Computed values

formula & space group & case & functional & DOS within ~0.4 eV of E_F [states/eV per atom] \\
\hline
Au-Ga compound AuGa & Pnma & substitutional Zn impurity at the Ga site, 1 in 16 & HSE06 & 0.217 \\
SnGe2Si5 & P3m1 & P substituting for Si (site 4 of 10), 1 in 30 & LDA & 0.153 \\